Calculated properties

[r2SCAN+rVV10 with HSE06 band edges] 2H-molybdenum(IV) selenide, Se_i, defect formation energy minimized over growth conditions (remark: further charges may be stable): formation energy with the Fermi level at midgap = 3.63 eV
[HSE06] CdNa6Cl8 (space group Fm-3m), S_Cl, Wyckoff position 24e at (0.24, 0, 0): (3+/2+) level relative to the valence band maximum = 0.74 eV, (3+/2+) level's depth below the conduction band minimum = 4.86 eV, (2+/+) level relative to the valence band maximum = 0.88 eV, (2+/+) level's depth below the conduction band minimum = 4.72 eV, (+/0) level relative to the valence band maximum = 1.87 eV, (+/0) level's depth below the conduction band minimum = 3.73 eV
[r2SCAN with HSE06 band edges] Be2Ge2AsP3 (space group C2), V_As: N_unpaired (q = +1) = 0.00, N_unpaired (q = 0) = 1, N_unpaired (q = -1) = 0.00
[HSE06] SnCuEr3S7 (space group P6_3), Mg_Cu (remark: 4f levels left out): (+/-) level relative to the valence band maximum = 2.09 eV, (+/-) level's depth below the conduction band minimum = 0.40 eV
[r2SCAN with HSE06 band edges] ScAgCaS3 (space group P2_1/m), Mg_Sc, defect formation energy minimized over growth conditions (remark: further charges may be stable): formation energy with the Fermi level at midgap = -0.30 eV
[r2SCAN+rVV10] K4GeSe4 (space group P-43n): volume = 31.9 Å³/atom
[r2SCAN+rVV10] C8H5CuN7O2 (space group P-1): energy above the ground-state hull = 350 meV atom⁻¹, cohesive energy = 5.06 eV atom⁻¹, mass density = 1.97 g/cc
[r2SCAN] GaRuO4 (space group P21/c), neutral Ga vacancy, Ga-rich: defect formation energy without geometry optimisation = 9.03 eV
[r2SCAN+rVV10 with HSE06 band edges] zinc-blende indium monophosphide (space group F-43m), P_In: 0–0 transition energy for hole capture starting from charge state +1 = 0.78 eV, reorganization energy for hole capture by the q = +1 defect = 0.28 eV, average vibrational quantum for hole capture by a center of charge +1 = 30 meV, Huang–Rhys factor S (lower bound, hole capture, q = +1) = 9.2, classical nonradiative hole-trapping barrier (defect charge +1 before capture) = 0.23 eV, emission peak energy for radiative hole capture in charge state +1 = 0.50 eV
[r2SCAN+rVV10] niobium(IV) sulfide (space group P1), layer: kind 1 of 3: monolayer thickness between outermost atomic centers = 3.05 Å, relaxation strain of the exfoliated layer = 0.5 %, basal spacing of the crystal = 6.09 Å, closest interlayer contact distance = 3.55 Å
[HSE06] beta-strontium imide, Na_Sr: (+/-) level relative to the valence band maximum = 0.40 eV, (+/-) level's depth below the conduction band minimum = 2.77 eV
[r2SCAN] InGaZnO4 (space group P2/m), Ga on Zn's site next to a vacancy of In, an ordered alloy (remark: Ga_Zn–v_In can rearrange into a lower defect): pair binding energy (positive means attraction) for (Ga_Zn–V_In)^{-} from Ga_Zn^{+} + V_In^{2-} = 0.71 eV, pair binding energy (positive means attraction) for (Ga_Zn–V_In)^{2-} from Ga_Zn^{+} + V_In^{3-} = 0.97 eV
[r2SCAN+rVV10] GeSe1.25S0.75 (space group Fdd2), substitutionally disordered alloy: average Ge–Se nearest-neighbor distance = 2.36 Å, average Ge–S nearest-neighbor distance = 2.23 Å
[HSE06] chromium thiobromide (space group Pmmn): computed band gap energy Eg of the free-standing monolayer = 1.98 eV
[HSE06] monoclinic HfO2 (space group P21/c), Si on Hf's site next to Ta on Hf's site (remark: shallow levels aren't counted): most positive stable charge state = 2 e
[r2SCAN] InPt2Y2 (space group P4/mbm), (1 1 0) slab, a half-occupied layer of In termination above Y: vacuum work function = 3.83 eV